Computed values

r2SCAN predicts that CaNiP₂Ru [I-4m2] has a field gradient Vzz (Ca) of -0.87 ×10²¹ V/m², a field gradient's asymmetry (Ca) of 0.00, a quadrupole coupling size (Ca) of 0.855 MHz, a highest NQR line (Ca) of 0.183 MHz, a field gradient Vzz (Ni) of -1.50 ×10²¹ V/m² and a field gradient's asymmetry (Ni) of 0.00.

r2SCAN predicts that H₆K₂O₆Po [R-3] has a field gradient Vzz (O) of 9.78 ×10²¹ V/m², a field gradient's asymmetry (O) of 0.79, a quadrupole coupling size (O) of 6.05 MHz, a highest NQR line (O) of 1.66 MHz, a field gradient Vzz (H) of 3.48 ×10²¹ V/m² and a field gradient's asymmetry (H) of 0.04.

r2SCAN gives Na6O(SeO4)2 [Fm-3m] a field gradient Vzz (Na) of -0.98 ×10²¹ V/m², a field gradient's asymmetry (Na) of 0.00, a quadrupole coupling size (Na) of 2.47 MHz, a highest NQR line (Na) of 1.24 MHz and a field gradient Vzz (Se) of 0.00 ×10²¹ V/m².

r²SCAN+U predicts that La3YCu2O8 [P4mm] has a field gradient Vzz (Y) of 4.48 ×10²¹ V/m² and a field gradient's asymmetry (Y) of 0.00.

r2SCAN predicts that Al₂Pd₈Sc [Immm] has a field gradient Vzz (Sc) of -0.88 ×10²¹ V/m², a field gradient's asymmetry (Sc) of 0.48, a quadrupole coupling size (Sc) of 4.69 MHz, a highest NQR line (Sc) of 0.980 MHz, a field gradient Vzz (Al) of 0.88 ×10²¹ V/m² and a field gradient's asymmetry (Al) of 0.63.

r2SCAN predicts that CRh₃Sr [Pm-3m] has a field gradient Vzz (Sr) of 0.00 ×10²¹ V/m², a field gradient Vzz (Rh) of 0.15 ×10²¹ V/m², a field gradient's asymmetry (Rh) of 0.00 and a field gradient Vzz (C) of 0.00 ×10²¹ V/m².

r2SCAN gives Ni₄RhSi₃Y₂ [P-4m2] a field gradient Vzz (Y) of 1.73 ×10²¹ V/m², a field gradient's asymmetry (Y) of 0.79, a field gradient Vzz (Rh) of -0.97 ×10²¹ V/m² and a field gradient's asymmetry (Rh) of 0.00.

r2SCAN gives Ca₂Pd₂Sb [C2/c] a field gradient Vzz (Ca) of 1.79 ×10²¹ V/m², a field gradient's asymmetry (Ca) of 0.70, a quadrupole coupling size (Ca) of 1.77 MHz, a highest NQR line (Ca) of 0.358 MHz, a field gradient Vzz (Pd) of 15.2 ×10²¹ V/m² and a field gradient's asymmetry (Pd) of 0.43.

r2SCAN gives MnNi₅S [P4/mmm] a field gradient Vzz (Mn) of -0.57 ×10²¹ V/m², a field gradient's asymmetry (Mn) of 0.00, a quadrupole coupling size (Mn) of 4.52 MHz, a highest NQR line (Mn) of 1.36 MHz, a field gradient Vzz (S) of 1.64 ×10²¹ V/m² and a field gradient's asymmetry (S) of 0.00.

r2SCAN gives Ag₂BiCa₅ [I4/mcm] a field gradient Vzz (Ag) of -3.69 ×10²¹ V/m², a field gradient's asymmetry (Ag) of 0.06, a field gradient Vzz (Bi) of 4.32 ×10²¹ V/m², a field gradient's asymmetry (Bi) of 0.00, a quadrupole coupling size (Bi) of 44.1 MHz and a highest NQR line (Bi) of 7.35 MHz.

r2SCAN gives KO₆Os₂ [P-1] a field gradient Vzz (K) of -1.36 ×10²¹ V/m², a field gradient's asymmetry (K) of 0.71, a quadrupole coupling size (K) of 1.98 MHz and a highest NQR line (K) of 1.07 MHz.

r2SCAN predicts that Bi₂O₉SrTa₂ [Aea2] has a field gradient Vzz (Sr) of -0.48 ×10²¹ V/m², a field gradient's asymmetry (Sr) of 0.72, a quadrupole coupling size (Sr) of 3.51 MHz, a highest NQR line (Sr) of 0.559 MHz, a field gradient Vzz (Bi) of -52.9 ×10²¹ V/m² and a field gradient's asymmetry (Bi) of 0.28.

r2SCAN gives CaP₇ [P2₁/c] a field gradient Vzz (Ca) of 1.46 ×10²¹ V/m², a field gradient's asymmetry (Ca) of 0.24, a quadrupole coupling size (Ca) of 1.44 MHz and a highest NQR line (Ca) of 0.307 MHz.

r2SCAN gives Ca₃Rh₂Zn₃ [Cmcm] a field gradient Vzz (Rh) of -1.55 ×10²¹ V/m² and a field gradient's asymmetry (Rh) of 0.33.

r2SCAN predicts that InLaRu [Pnma] has a field gradient Vzz (La) of 3.28 ×10²¹ V/m², a field gradient's asymmetry (La) of 0.36, a quadrupole coupling size (La) of 16.3 MHz, a highest NQR line (La) of 3.45 MHz, a field gradient Vzz (Ru) of -8.74 ×10²¹ V/m² and a field gradient's asymmetry (Ru) of 0.01.

r2SCAN gives F₈RbRuTl₂ [P2/m] a field gradient Vzz (Ru) of -4.19 ×10²¹ V/m², a field gradient's asymmetry (Ru) of 0.69, a quadrupole coupling size (Ru) of 46.6 MHz and a highest NQR line (Ru) of 13.0 MHz.

r2SCAN predicts that La2NiCuC [P4/mmm] has a field gradient Vzz (La) of -30.8 ×10²¹ V/m², a field gradient's asymmetry (La) of 0.13, a quadrupole coupling size (La) of 153 MHz, a highest NQR line (La) of 32.8 MHz, a field gradient Vzz (Ni) of -6.26 ×10²¹ V/m² and a field gradient's asymmetry (Ni) of 0.00.

r²SCAN+U predicts that CoK₄O₄ [P4₂/nmc] has a field gradient Vzz (K) of 1.96 ×10²¹ V/m², a field gradient's asymmetry (K) of 0.84, a quadrupole coupling size (K) of 2.86 MHz, a highest NQR line (K) of 1.59 MHz, a field gradient Vzz (Co) of -0.096 ×10²¹ V/m² and a field gradient's asymmetry (Co) of 0.00.

r2SCAN gives AgB₃O₅ [Pna2₁] a field gradient Vzz (Ag) of 7.86 ×10²¹ V/m² and a field gradient's asymmetry (Ag) of 0.80.

r²SCAN+U gives Cl₂Cu₂O₅Te₂ [P-4] a field gradient Vzz (Cu) of -12.3 ×10²¹ V/m², a field gradient's asymmetry (Cu) of 0.25, a quadrupole coupling size (Cu) of 65.3 MHz, a highest NQR line (Cu) of 33.0 MHz, a field gradient Vzz (Te) of -47.5 ×10²¹ V/m² and a field gradient's asymmetry (Te) of 0.44.

r2SCAN gives NpO₆SrY [P-31c] a field gradient Vzz (Np) of 30.5 ×10²¹ V/m², a field gradient's asymmetry (Np) of 0.00, a field gradient Vzz (O) of 3.06 ×10²¹ V/m², a field gradient's asymmetry (O) of 0.18, a quadrupole coupling size (O) of 1.89 MHz and a highest NQR line (O) of 0.564 MHz.

r2SCAN gives Ho2SiO4Se [Pbcm] a field gradient Vzz (Si) of 2.36 ×10²¹ V/m², a field gradient's asymmetry (Si) of 0.14, a field gradient Vzz (Se) of 4.63 ×10²¹ V/m² and a field gradient's asymmetry (Se) of 0.89.

r2SCAN gives PSSc [Pnma] a field gradient Vzz (S) of 1.77 ×10²¹ V/m², a field gradient's asymmetry (S) of 0.63, a quadrupole coupling size (S) of 2.98 MHz and a highest NQR line (S) of 1.59 MHz.

r²SCAN+rVV10 predicts that As₂SbY [Pm] has a field gradient Vzz (Y) of 1.78 ×10²¹ V/m², a field gradient's asymmetry (Y) of 0.29, a field gradient Vzz (Sb) of -8.22 ×10²¹ V/m², a field gradient's asymmetry (Sb) of 0.24, a quadrupole coupling size (Sb) of 108 MHz and a highest NQR line (Sb) of 32.0 MHz.